First-principles data

clean monoclinic HfO2(001) slab, O atom (bonded to N, and to 2 Hf of the surface) of intact adsorbed N2O, areal coverage of 0.95 per square nanometer
functional: HSE06 ΔSCF on r²SCAN+rVV10 geometries
remark: its lab check passed, but had no case like this; the surface is metastable, as it has a lower form
O 1s binding energy (referenced to the vacuum level of the adsorbate-free surface, calibrated to one measured line): 538.12 eV
binding energy offset of the oxygen 1s photoemission peak from the substrate's own peak: 2.07 eV

metathesis reaction Hf(CH3O)4 + AlCl3 → Hf(CH3O)3Cl + Al(CH3O)Cl2 in the gas phase
functional: PW6B95-D3(BJ)//ωB97X-D3(BJ)
remark: not checked against measurements
reaction enthalpy ΔH_r (298 K): -21.8 kJ mol⁻¹

interstitial hydrogen in amorphous indium germanium oxide (In:Ge = 5:1), structure 3, 155 atoms per cell
functional: HISS + transition-state theory with r²SCAN prefactors
remark: a learned potential made the glass; the activation energy is too high, to judge by measurements on In-Ga-Zn oxides
diffusion activation energy of the defect (charge state +1, 100–400 °C): 1.26 eV
log10 of the Arrhenius prefactor of the diffusivity in cm²/s for charge +1 between 100 and 400 °C: -1.3

amorphous oxide of In and Ga in the atomic ratio 1:5, In atom (bonded to 6 O; 2.78 Å from the defect) at interstitial H (charge +1; as a hydroxyl; nearest metals Ga at 2.4 Å, Ga at 2.6 Å, Ga at 2.7 Å, In at 2.8 Å and In at 2.9 Å)
functional: HSE06 on r²SCAN geometries
remark: such values missed their lab check, which had only other elements; a learned potential made the glass; the sign means little, as η is near 1
¹¹⁵In nuclear quadrupole coupling constant (C_Q): 241 MHz